DFT results

r2SCAN run on Bi1 O6 Te1 V1 in P2₁2₁2 finished: clamped-ion permittivity ε_∞ computed with the r2SCAN functional = 4.74
r2SCAN run on rutile TiO2 in P42/mnm finished: clamped-ion permittivity ε_∞ computed with the r2SCAN functional = 6.99; vs measured: electronic permittivity = 7.37 (rutile, weighted mean over directions)
r2SCAN run on LiVF6 in R-3 finished: clamped-ion permittivity ε_∞ computed with the r2SCAN functional = 2.51
r2SCAN run on As3 Cs2 P4 Tl1 in Pnma finished: clamped-ion permittivity ε_∞ computed with the r2SCAN functional = 6.28
r2SCAN run on anti-K2NiF4-type K₄OBr₂ finished: clamped-ion permittivity ε_∞ computed with the r2SCAN functional = 2.56
r2SCAN run on Br2 Cl2 K1 Mg1 Na1 in Pnma finished: clamped-ion permittivity ε_∞ computed with the r2SCAN functional = 2.31
r2SCAN run on B4 O12 Sr2 Ti1 Zr1 in R3̄ finished: clamped-ion permittivity ε_∞ computed with the r2SCAN functional = 3.47
r2SCAN run on In3 Mg1 P5 Sn1 in P2₁ finished: clamped-ion permittivity ε_∞ computed with the r2SCAN functional = 8.73
r2SCAN run on ordered In₀.₄Al₀.₆Sb in Cmc2₁ finished: clamped-ion permittivity ε_∞ computed with the r2SCAN functional = 11.20
r2SCAN run on Hf1 N1 Nb1 O3 in P2₁ finished: clamped-ion permittivity ε_∞ computed with the r2SCAN functional = 6.46
r2SCAN run on Ba3 Na4 O24 Sr1 Ta4 Ti4 in R3m finished: clamped-ion permittivity ε_∞ computed with the r2SCAN functional = 5.17
r2SCAN run on Be10 N2 O7 in R3m finished: clamped-ion permittivity ε_∞ computed with the r2SCAN functional = 3.25